Relaxed structures from a DFT study of Ru(Me-amd)2(CO)2 adsorbed on Ru(0001) precovered with 7.5 O per nm²

They can include metastable forms and reference structures, such as a clean host or a free molecule. Learned potentials proposed many of the starting structures, and made any amorphous part.

A slab (C10H18N4O14Ru101), relaxed in rev-vdW-DF2 with the first 50 atoms held:
147
Lattice="13.5531 0 0 -6.7765 11.7373 0 0 0 27.5" pbc="T T F"
Ru 0 1.565 6
Ru 2.711 1.565 6
Ru 5.421 1.565 6
Ru 8.132 1.565 6
Ru 10.842 1.565 6
Ru -1.355 3.912 6
Ru 1.355 3.912 6
Ru 4.066 3.912 6
Ru 6.777 3.912 6
Ru 9.487 3.912 6
Ru -2.711 6.26 6
Ru 0 6.26 6
Ru 2.711 6.26 6
Ru 5.421 6.26 6
Ru 8.132 6.26 6
Ru -4.066 8.607 6
Ru -1.355 8.607 6
Ru 1.355 8.607 6
Ru 4.066 8.607 6
Ru 6.776 8.607 6
Ru -5.421 10.955 6
Ru -2.711 10.955 6
Ru 0 10.955 6
Ru 2.711 10.955 6
Ru 5.421 10.955 6
Ru 1.355 0.782 8.138
Ru 4.066 0.782 8.138
Ru 6.777 0.782 8.138
Ru 9.487 0.782 8.138
Ru 12.198 0.782 8.138
Ru 0 3.13 8.138
Ru 2.711 3.13 8.138
Ru 5.421 3.13 8.138
Ru 8.132 3.13 8.138
Ru 10.843 3.13 8.138
Ru -1.355 5.477 8.138
Ru 1.355 5.477 8.138
Ru 4.066 5.477 8.138
Ru 6.777 5.477 8.138
Ru 9.487 5.477 8.138
Ru -2.711 7.825 8.138
Ru 0 7.825 8.138
Ru 2.711 7.825 8.138
Ru 5.421 7.825 8.138
Ru 8.132 7.825 8.138
Ru -4.066 10.172 8.138
Ru -1.355 10.172 8.138
Ru 1.355 10.172 8.138
Ru 4.066 10.172 8.138
Ru 6.777 10.172 8.138
Ru 6.787 3.916 10.244
Ru 9.481 3.905 10.242
Ru 5.442 6.274 10.247
Ru -4.06 8.613 10.247
Ru 6.771 8.604 10.25
Ru 0.01 10.966 10.248
Ru 2.714 1.545 10.252
Ru 0.016 1.554 10.269
Ru 5.421 1.554 10.269
Ru 8.138 1.564 10.29
Ru 10.836 1.554 10.295
Ru -1.351 3.931 10.275
Ru 1.356 3.913 10.298
Ru 4.062 3.916 10.279
Ru -2.695 6.251 10.269
Ru -0.013 6.254 10.256
Ru 2.71 6.268 10.288
Ru -1.35 8.586 10.278
Ru 1.35 8.606 10.29
Ru 4.082 8.615 10.291
Ru 2.701 10.943 10.286
Ru -5.419 10.965 10.272
Ru -2.715 10.967 10.274
Ru 5.419 10.951 10.287
Ru 8.134 6.254 10.351
Ru 4.094 0.81 12.35
Ru 5.458 3.109 12.325
Ru -1.366 10.208 12.28
Ru 6.781 0.78 12.391
Ru 9.481 0.783 12.417
Ru 12.181 0.775 12.361
Ru -0.02 3.118 12.415
Ru 8.144 3.118 12.398
Ru 10.818 3.107 12.407
Ru 2.744 3.237 12.439
Ru 1.459 5.44 12.437
Ru 3.984 5.447 12.415
Ru 6.79 5.469 12.428
Ru 9.475 5.494 12.449
Ru -2.718 7.85 12.399
Ru 5.418 7.838 12.392
Ru 8.166 7.797 12.449
Ru 0.025 7.89 12.428
Ru 2.733 7.906 12.394
Ru 1.285 10.131 12.361
Ru -4.019 10.173 12.426
Ru 6.761 10.159 12.418
Ru 1.366 0.8 12.474
Ru -1.323 5.5 12.484
Ru 4.121 10.209 12.455
O 2.839 1.632 13.643
O 5.378 6.236 13.608
O 0.123 6.307 13.64
O 6.765 8.565 13.646
O -5.399 10.943 13.639
O -0.077 1.548 13.661
O 6.725 3.833 13.656
O -1.347 3.876 13.664
O 9.464 3.868 13.677
O -2.71 6.327 13.675
O -3.984 8.642 13.695
O 2.735 4.709 13.842
N 0.409 9.112 14.166
H -1.399 10.339 14.224
N 6.935 0.943 14.513
N 2.552 8.206 14.539
C 4.528 10.321 14.53
N 9.292 0.818 14.603
H 4.866 0.624 14.741
H 11.381 1.054 14.845
C -0.79 9.627 14.849
Ru 2.559 10.374 14.796
H 4.493 7.581 15.044
C 1.347 8.581 15.081
C 5.679 1.159 15.248
C 8.059 1.182 15.156
H 10.446 2.51 15.234
H -1.466 8.817 15.16
O 5.471 10.311 15.245
C 10.46 1.415 15.309
H 5.405 2.227 15.264
H 3.213 6.403 15.428
C 3.476 7.472 15.425
H -0.509 10.26 15.706
H 0.257 7.086 16.099
H 5.737 0.779 16.279
H 8.649 2.846 16.332
H 10.487 1.115 16.366
H 3.461 7.877 16.445
C 0.831 7.991 16.367
C 8.073 1.917 16.47
C 2.723 10.474 16.649
H 7.073 2.2 16.801
H 0.173 8.674 16.912
H 1.64 7.7 17.04
H 8.562 1.339 17.266
O 2.846 10.531 17.806
